Calculated properties

Crystal & Case & Theory & Shortest bond from adsorbate N to surface Sn [Å] & Shortest N-H···F hydrogen bond length, from adsorbate H to acceptor F [Å] & Largest Δd(N-H) on adsorption [Å] & Largest N-N bond length change upon adsorption [Å] \\
\hline
N2H4 adsorbed on fluorinated rutile SnO2(110), with 4.7 terminal F and 4.7 bridging F per nm² & coverage 0.78 per nm², intact & r²SCAN+rVV10 & 2.28 & 2.09 & 0.011 & -0.009 \\